DFT results

compound  space group  case  method  remark  surface energy [J/m2]  experiment
SrPd2As2(100) slab  I4/mmm  6.5 Å film  DFT-LDA  doubtful: it includes the strain energy of another functional's geometry  1.0  -
Sb2BiBrI2(100) slab  P2_1  8.7 Å film  PBE+D4  doubtful: it includes the strain energy of another functional's geometry  0.2  -
B1 cesium fluoride(110) slab  -  17.1 Å film  DFT (PBE)  doubtful: it includes the strain energy of another functional's geometry  0.2  -
ordered Cd0.5Zn0.5O(11-20) slab  R3m  6.9 Å film  r2SCAN meta-GGA  -  0.8  -
CaGe(001) slab  Cmcm  3.9 Å film  SevenNet-0 (machine-learned potential)  -  0.7  -
monoclinic zirconia(010) slab  -  10.5 Å film  revPBE  doubtful: it includes the strain energy of another functional's geometry  2.2  ZrO2 (monoclinic, P21/c): mean surface energy = 3.4 J/m² (surface enthalpy, anhydrous surface, averaged over facets, calorimetry on nanoparticles)
Ru2Rh  C2/m  (001) surface, 18.4 Å film  DFT (PBEsol)  -  2.8  -
silver(110) slab  -  7.1 Å film  EAM (force field)  -  0.8  Ag (Fm-3m): mean surface energy = 1.14 J/m² (crystal-vapour)
Lu2AlGaB8(010) slab  Amm2  9.2 Å film  PET-OMAD-S (machine-learned potential)  -  2.5  -
CoPtSi2(001) slab  P2_1  14.4 Å film  DFT (PBE)  -  0.9  -
MgIn2HfO6  P-3m1  (11-20) surface, 7.0 Å film  r2SCAN meta-GGA  -  0.9  -
bismuth antimonide(11-20) slab  R3m  11.2 Å film  DFT-LDA  doubtful: it includes the strain energy of another functional's geometry  0.5  -
ruthenium disulfide(001) slab  Pnnm  14.4 Å film  DFT (PBE)  -  1.4  -
lithium tantalate(100) slab  Cmcm  13.2 Å film  DFT (PBEsol)  -  0.2  -
NaLaOSe(11-20) slab  R3m  4.0 Å film  MACE-MPA-0 (machine-learned potential)  -  0.4  -
MnFeGe4  I422  (100) surface, 11.9 Å film  MACE-MPA-0 (machine-learned potential)  -  1.1  -
PdInSn2(11-20) slab  P-3m1  4.5 Å film  DFT (PBE)  doubtful: it includes the strain energy of another functional's geometry  0.6  -
Ga2AlNP2  Imm2  (100) surface, 7.2 Å film  DFT (PBEsol)  -  0.9  -
ordered AlP0.5As0.5(11-20) slab  R3m  9.9 Å film  DFT (PBE)  -  0.8  -
cristobalite-like germanium diselenide(110) slab  I-42d  10.2 Å film  DFT (PBEsol)  -  0.5  -
Rh2O3  R-3c  (0001) surface, 7.0 Å film  DFT (PBE)  -  1.2  -
FeCoB2(100) slab  Pmn2_1  7.5 Å film  DFT (PBE)  -  3.0  -
ordered Mg0.6Zn0.4O(001) slab  Immm  7.5 Å film  WC  doubtful: it includes the strain energy of another functional's geometry  2.2  -
FeCoNi2B2(110) slab  Fmm2  5.4 Å film  DFT (PBEsol)  -  2.9  -